[HSE06 on r2SCAN+rVV10 geometries] rutile TiO2 with 2 La for Ti and 1 O vacancy in 8 formula units, lowest arrangement found, (110) film at 0% biaxial strain, space group P1 (remark: not checked against measurements; the rutile cell is partly reconstructed; for one orientation of the dopants): theoretical band gap = 4.32 eV
[HSE06 on r2SCAN+rVV10 geometries] wurtzite GaN with Y on 8.33% of the cation sites, (0001) film at -2% biaxial strain, one quasi-random Ga44Y4N48 cell (remark: this method missed its lab check): theoretical band gap (counting any defect levels) = 3.33 eV